Calculated properties

amorphous InGaZnO4, Ga atom (with a share of the trapped electrons; neighbours O at 1.87, 1.90 and 1.93 Å; nearest metal Zn at 2.62 Å; 1.82 Å from the defect) at an O vacancy (charge 0; the missing O was bonded to 1 Ga and 3 Zn; nearest metals Zn at 1.7 Å, Zn at 1.8 Å, Ga at 1.8 Å, Zn at 2.6 Å and In at 3.4 Å) by HSE06 on r²SCAN geometries (remark: such values missed their lab check; a learned potential made the glass) -> quadrupole coupling C_Q of ⁷¹Ga -16.4 MHz, field-gradient asymmetry η 0.26